Computed values

We ran rev-vdW-DF2 on an ordered monolayer of the phosphonic acid C4H11O3P (R-PO(OH)2 → RPO3H* + ½ H2, R = butyl) on bare Co(0001) substrate (3.81 molecules/nm², 1 per cell) (remark: not checked against measurements; uncertain by about 0.2 μB) and found that its change in spin moment of the ferromagnetic slab upon adsorption is 0.1 μB per molecule.
We ran optB88-vdW on rev-vdW-DF2 geometries on an ordered monolayer of the thiol C2H6S (R-SH → RS* + ½ H2, R = ethyl) on bare Ni(111) substrate (3.85 molecules/nm², 1 per cell) (remark: not checked against measurements; uncertain by about 0.2 μB) and found that its change in spin moment of the ferromagnetic slab upon adsorption is -0.4 μB per molecule.